First-principles data

formula	space group	case	theory	remark	result
BiSbTe3	P2/m	platinum atom occupying a bismuth lattice site (Pt_Bi), alloy with ordered site occupancies	r2SCAN+rVV10 with HSE06 band edges	this method missed its lab check	highest thermodynamically stable charge state 1 e; minimum stable charge state -1 e
Ge4Se3S	P-1	interstitial N, an ordered alloy	r2SCAN+rVV10 with HSE06 band edges	a lower state may be missing; a charge may not be stable; a further charge may be stable	highest thermodynamically stable charge state -1 e; minimum stable charge state -3 e
zircon-type hafnium silicate	-	interstitial argon atom (Ar_i)	HSE06	the carriers may be the host's own; a lower state may be missing; the guest may have taken a host atom's site; this method missed its lab check	highest thermodynamically stable charge state 2 e
ordered AlSb0.125As0.875	F-43m	sulfur atom occupying an antimony lattice site (S_Sb), alloy with ordered site occupancies	HSE06	this method missed its lab check	highest thermodynamically stable charge state 1 e; minimum stable charge state 0.00 e
ordered Mg0.5Zn0.5Se	P-4m2	copper atom occupying a zinc lattice site (Cu_Zn), alloy with ordered site occupancies	HSE06	a charge may not be stable; this method missed its lab check	highest thermodynamically stable charge state 1 e